1. Dy2O2Se [P-3m1]: HSE03 net magnetization 2.00 Bohr magnetons per atom
2. InMn2Hf3 [Cmmm, #65], at the lattice parameters of Hf3Ti2In: HISS net magnetization 1.05 Bohr magnetons per atom
3. NiFeMn [Imm2, #44]: optB88-vdW (remark: doubtful: the run may have ended in a false, metastable or unconverged electronic or spin state) net magnetization 0.10 Bohr magnetons per atom
4. NiCuV [P-6m2, #187], at the lattice parameters of VPtNi: DFT-HSE06 (remark: doubtful) net magnetization 0.26 Bohr magnetons per atom
5. NiCu2SiO4 [P2/m, #10], uniaxially strained by +0.8% along [001]: DFT-r2SCAN net magnetization 0.25 Bohr magnetons per atom
6. Ni4CuRh3 [P4/mmm, #123]: r2SCAN+SOC net magnetization 0.73 Bohr magnetons per atom
7. CoTaZrSi2 [F222, #22]: DFT-HSE06 net magnetization 0.45 Bohr magnetons per atom
8. Al4NbEr [F-43m, #216]: DFT-PBEsol net magnetization 0.46 Bohr magnetons per atom
9. Ag3CoAl4 [P4/mmm]: DFT-HSE06 net magnetization 0.15 Bohr magnetons per atom
10. V3Ge2Sn [P3m1, #156]: DFT-HSE06 (remark: doubtful) net magnetization 0.24 Bohr magnetons per atom
11. AuNi [P4/nmm, #129], P = 6 GPa: DFT-r2SCAN net magnetization 0.31 Bohr magnetons per atom
12. NiAuO2 [R-3m, #166]: DFT-HSE06 net magnetization 0.25 Bohr magnetons per atom
13. Sn4Mn4In3Li [I4mm, #107]: DFT-PBEsol net magnetization 0.94 Bohr magnetons per atom
14. Mn4Mg4Si3Ge [I4mm, #107], uniaxially strained by +0.5% along [110]: DFT-PBEsol (remark: not the ground state) net magnetization 0.56 Bohr magnetons per atom
15. AlNi5 [Cmmm, #65], -4.5% [001] uniaxial strain, lateral dimensions fixed: DFT (LDA) net magnetization 0.17 Bohr magnetons per atom
16. Ni5CoRu4 [P2/m, #10]: DFT-r2SCAN net magnetization 0.62 Bohr magnetons per atom
17. AgPdTi2 [Fm-3m, #225]: optB86b-vdW net magnetization 0.28 Bohr magnetons per atom
18. MgNiO2 [I41/amd], -1% biaxial strain in the (001) plane: DFT-HSE06 (remark: not the ground state) net magnetization 0.50 Bohr magnetons per atom
19. GaCoCuSc [F-43m, #216], at the lattice parameters of ScIrCoGa: DFT-r2SCAN net magnetization 0.41 Bohr magnetons per atom
20. Pt7Ni2 [P-31m], +2.4% biaxial strain in the (11-20) plane: optB86b-vdW net magnetization 0.37 Bohr magnetons per atom
21. RhLi3O4 [Cmmm, #65], biaxially strained by -2% in the (010) plane: DFT-PBEsol net magnetization 0.00 Bohr magnetons per atom
22. Mn3Ge [Fm-3m]: vdW-DF-cx net magnetization 1.80 Bohr magnetons per atom [expt.: Mn3Ge (D0_22, I4/mmm): saturation moment per atom 0.23 μB (298 K, composition Mn3.4Ge)]
23. L12 PtFe3 [Pm-3m, #221], (110) biaxial strain, ε∥ = +2.4%, ε⊥ = 0: LDA (VWN) net magnetization 2.15 Bohr magnetons per atom [expt.: unstrained PtFe3 (Cu3Au type, Pm-3m): saturation moment per atom 2.24 μB (0 K, ordered state)]
24. ReNb2ZrS8 [P3m1, #156], biaxially strained by -1.6% in the (0001) plane: HSE06+D3(BJ) (remark: doubtful) net magnetization 0.13 Bohr magnetons per atom
25. Mn2Sn2S3Te [Pm, #6]: DFT-PBEsol net magnetization 0.00 Bohr magnetons per atom
26. VAlCs2Te4 [C2, #5]: DFT-HSE06 net magnetization 0.25 Bohr magnetons per atom
27. WVSe3Te [P3m1, #156], at the lattice parameters of NbWSe3Te: PBEsol+SOC net magnetization 0.14 Bohr magnetons per atom
28. Al3Mn4Si [P4/mmm, #123], biaxially strained by +2.25% in the (001) plane: DFT-PBEsol net magnetization 0.77 Bohr magnetons per atom
29. CoB [P-6m2], on the lattice of RuB: SCAN net magnetization 0.50 Bohr magnetons per atom
30. FeNiP [P-62m], +1.8% shear strain between [11-20] and [0001]: r2SCAN+rVV10 net magnetization 0.72 Bohr magnetons per atom
31. Ga3Al3Co2Ti4 [I4/mmm, #139]: DFT-PBEsol net magnetization 0.06 Bohr magnetons per atom
32. Fr2Mn2BrCl5 [Amm2]: PBEsol+SOC (remark: not the ground state) net magnetization 1.00 Bohr magnetons per atom